| Compound | Symmetry | System | Theory | Subthreshold swing of the n-type transistor [mV per decade] | Drain-induced barrier lowering of the n-type transistor [mV/V] | Mobility of electrons along the channel [cm²/(V s)] | Rate at which polar phonons scatter the channel's electrons [per ps] |
|---|---|---|---|---|---|---|---|
| Ga3AlAs4 | P3m1 | carriers: electrons, level: amset-hse06, length: 16, thickness: 5, oxide: 1, gates: 2, supply: 0.7, off: -8 | HSE06 | 67 | 42 | 2920 | 5.5 |